Simulation summary

LAK on r2SCAN geometries gives an In atom (bonded to 5 O at 2.08 to 2.34 Å) in non-crystalline In–Ga–Zn oxide with [In]:[Ga]:[Zn] = 5:1:6 (pristine structure from quench run 7) (remark: such values missed their lab check, which had only other elements; a learned potential made the glass) a ¹¹⁵In quadrupole coupling C_Q (eQV_zz/h) of 243 MHz.
DFT (r2SCAN) predicts that the nearest metal to an H on metal at an O vacancy holding two H (charge 0) in non-crystalline In–Ga–Zn oxide with [In]:[Ga]:[Zn] = 1:1:4 (remark: such values missed their lab check; a learned potential made the glass; some sites include a lasting rearrangement of the glass) has a magnitude of the ⁶⁷Zn quadrupole coupling constant C_Q, averaged over 7 sites where the metal is Zn of 14.4 MHz, a smallest magnitude of C_Q = e²qQ/h for ⁶⁷Zn among 7 sites where the species is Zn of 9.5 MHz, an upper end of the range of ⁶⁷Zn C_Q magnitudes across 7 sites occupied by zinc of 20.2 MHz, a 1σ variation over 7 Zn sites in the unsigned ⁶⁷Zn NMR quadrupolar coupling C_Q of 3.8 MHz, a mean absolute ⁷¹Ga quadrupolar coupling constant C_Q over 4 sites where that atom is Ga of 11.5 MHz and a lower end of the range of unsigned ⁷¹Ga quadrupole couplings C_Q at 4 such gallium sites of 6.1 MHz.
rev-vdW-DF2//r2SCAN+rVV10 gives the reaction ZrH2* + F* + SiH4(g) → ZrH3* + SiH3F(g) at the added Zr atom (originally bonded to 6 F) on β-ZrF₄(100) with one ZrF₄ adunit (cell area 1.54 nm²) (remark: not checked against measurements) a ligand uptake energy (negative = exothermic) of 0.82 eV.
HSE06-D3(BJ)//r2SCAN+rVV10 predicts that the reaction Si2H6(g) → SiH3* + SiH3* (dissociative adsorption; SiH3 goes to the N atom and SiH3 to the Ga atom) at two bonded surface atoms (bare Ga and bare N) on clean GaN(11-20) (1.14 nm² cell) (remark: its k-points omit Γ, so the gap may be too wide) has a calculated thin-slab Eg including surface states prior to reaction of 3.96 eV, a highest occupied level of the slab relative to the vacuum level before the reaction of -6.66 eV, a vacuum-aligned lowest empty level of the slab before the surface reaction of -2.70 eV, a calculated gap between the highest occupied and lowest unoccupied levels of the reacted thin slab (surface states included, any gaseous product removed) of 3.48 eV, an energy of the slab's highest occupied state with respect to vacuum after reaction and desorption of any gaseous byproduct of -6.14 eV and a slab LUMO energy relative to vacuum after the reaction step (any gaseous product removed) of -2.66 eV.
HSE06 on r2SCAN geometries predicts that an O atom (bonded to 1 Ga and 3 Zn; 2.88 Å from the defect) at an O vacancy holding one H (charge +1; as H on metal; the missing O was bonded to 1 In, 1 Ga and 1 Zn; nearest metals Ga at 1.7 Å, Zn at 1.8 Å, In at 2.3 Å, Zn at 3.4 Å and In at 3.5 Å) in non-crystalline In–Ga–Zn oxide with [In]:[Ga]:[Zn] = 5:1:3 (remark: such values missed their lab check; a learned potential made the glass) has a C_Q (e²qQ/h) of ¹⁷O of -3.57 MHz.
DFT (r2SCAN) gives RhAl intermetallic [#221] (under uniaxial tension along [110], all other stress components relaxed) (remark: past the first instability in r2SCAN) a d_min(Rh–Al) at peak stress (neighbor pairs of the unstrained lattice) of 2.48 Å, a maximum Rh–Al bond length at peak stress (bonds as defined in the unstrained crystal) of 3.01 Å, a d_min(Rh–Rh) at peak stress (neighbor pairs of the unstrained lattice) of 2.91 Å, a longest Rh–Rh bond length at peak stress (bonds as defined in the unstrained crystal) of 3.31 Å, a d_min(Al–Al) at peak stress (neighbor pairs of the unstrained lattice) of 2.91 Å and a longest Al–Al bond length at peak stress (bonds as defined in the unstrained crystal) of 3.31 Å.
RPBE//rev-vdW-DF2 gives the splitting of adsorbed SiH₃N(CH₃)₂ into adsorbed SiH₂N(CH₃)₂ and one hydrogen adatom on Si-terminated Mo₃Si(110) with silicon predeposited at an areal density of 8.9 atoms/nm² (A = 1.35 nm²) (remark: it binds differently on the clean surface) a ΔEa,app (covered − clean), with gas-phase reference states of 1.53 eV.
hybrid DFT (HSE06) predicts that an O vacancy (charge +1; the missing O was bonded to 4 Ga; nearest metals Ga at 1.8 Å, Ga at 2.0 Å, Ga at 2.2 Å, Ga at 2.4 Å and Ga at 3.0 Å) in amorphous gallium zinc oxide with an atomic Ga:Zn ratio of 5:1 (remark: not checked against measurements; a learned potential made the glass) has an energy of charge state q minus the mean energy of states q−1 and q+1 (q is never stable when positive) of 1.20 eV.
LAK on r2SCAN geometries gives an O atom (bonded to 3 Ga; to 1 In and 3 Ga without the defect; 2.53 Å from the defect) at an O vacancy (charge 0; the missing O was bonded to 3 Ga; nearest metals Ga at 1.6 Å, Ga at 1.7 Å, Ga at 2.3 Å, Ga at 2.9 Å and Ga at 3.1 Å) in amorphous indium gallium oxide with an atomic In:Ga ratio of 1:2 (remark: such values missed their lab check; a learned potential made the glass) a C_Q (e²qQ/h) of ¹⁷O of 4.27 MHz.
harmonic transition-state theory on rev-vdW-DF2 gives the reaction Co(CH2CHCH2)(CO)3* + O* → Co(CH2CHCH)(CO)3* + OH* on Co(0001) (remark: this method missed its lab check on barriers; a ligand is bound by another atom than usual) a log10(kf/s⁻¹) at 200 °C, per site at unit coverages of 1.6, a log10(kf/s⁻¹) at 300 °C, per site at unit coverages of 3.6 and a log10(kf/s⁻¹) at 400 °C, per site at unit coverages of 5.1.
HSE06-D3(BJ)//r2SCAN+rVV10 predicts that the etch step (*Ge)(*Si)Ge(OH)2 + H2O(g) + H2O(g) → (*Si)Ge(OH)3 + *GeH + H2O(g) (H2O breaking the Ge-Ge back bond, with a second H2O as the proton's relay; once the site has reacted with 1 H2O) on Si0.5Ge0.5(100)-(2×1), with one H on each dimer atom (at the Ge that starts bonded to O at 1.79, O at 1.80, Si at 2.40 and Ge at 2.44 Å, whose 2.44 Å bond breaks, 1.22 nm² cell) (remark: r2SCAN+rVV10 missed its lab check on barriers; one random arrangement of the alloy) has an activation barrier relative to the adsorbed reactants of 2.36 eV, a barrier height relative to the separated reactants of 1.34 eV and a backward barrier from the surface-bound products of 1.40 eV.
RPBE//rev-vdW-DF2 gives the reaction HCOOH* → CHOH* + O* on Ru(0001) precovered with 1.9 chd per nm² (1.59 nm² cell, chd: 1,3-cyclohexadiene) (remark: any barrier to entering the layer is left out) an ETS relative to the gas-phase reactant of 1.01 eV.
DFT (r2SCAN) predicts that an O dangling bond (backed by one Si) with added H near the interface of SiO2 on Si(001) under 1.5% biaxial compression (5.4 angstroms inside the SiO₂ (amorphous) from interface 1) (remark: one site in one model; a nearby site is lower; a lower state of another sort isn't counted; a lower structure may be missing; the same calculation in HSE06 missed its lab check) has a H binding energy (positive if bound) relative to interstitial H 5.6 Å into amorphous SiO₂, Fermi level at the VBM of Si of 3.53 eV, an E_bind(H) referenced to H interstitial 5.6 Å deep in a-SiO₂, EF = (EV + EC)/2 of Si, positive for binding of 3.53 eV and a H binding energy (positive if bound) relative to interstitial H 5.6 Å into amorphous SiO₂, Fermi level at the CBM of Si of 3.53 eV.
ωB97M-V/SMD//B3LYP-D4 gives the reaction SiH(NH₂)₂-SiH₃ + HF in water that cleaves the Si-Si bond (cluster model of Si-rich nitride) (associative pathway, 3 additional explicit waters, etchant concentration 1 mol/L) (remark: this method missed its lab check; probably overstates the barrier, as another protonated group would leave first) a ΔG‡ at 25 °C (maximum rise in G from the reactants or any prior minimum) of 60.6 kJ mol⁻¹, a log10(k_Eyring/s⁻¹) per bond at 25 °C with 1 mol/L etchant of 2.2 and a log10 of the bimolecular Eyring rate constant per bond (L mol⁻¹ s⁻¹, 25 °C, dilute limit) of 9.8.
B3LYP-D4/C-PCM gives the aqueous oxidation of the Si-H bond of SiH₂(GeH₃)-H (a SiGe cluster model) by peracetic acid with HF (3 extra waters included explicitly, relative to the preassociated etchant at 1 M, multistep oxidation path) (remark: this method missed its lab check) a ΔG at 25 °C from the lower to the upper of the two points defining the ωB97M-V barrier of 125.6 kJ mol⁻¹.
binary-encounter-Bethe (BEB) theory on G0W0 levels//ωB97X-D3(BJ) gives gaseous MoCl(CO) (name: carbonylchloromolybdenum) (remark: not checked against measurements) a total electron ionization cross section at 10 eV of 0.351 Å², a total electron ionization cross section at 12 eV of 1.26 Å², a total electron ionization cross section at 15 eV of 3.15 Å², a total electron ionization cross section at 20 eV of 5.86 Å², a total electron ionization cross section at 30 eV of 9.45 Å² and a total electron ionization cross section at 50 eV of 12.1 Å².